Crystal & Space group & Case & Theory & Theoretical band gap [eV] \\
\hline
Cu₂Re₂PAs & P4mm & constrained to the Cu₂Mn₂PAs lattice & DFT-r2SCAN & 0.00 \\
W₂TaReS₈ & P-6m2 & - & HSE03 & 0.00 \\
HfZr₃O₈ & I-42m & - & PW91 & 4.15 \\
NbTiGe₂ & Pmmm & - & DFT-PBEsol & 0.00 \\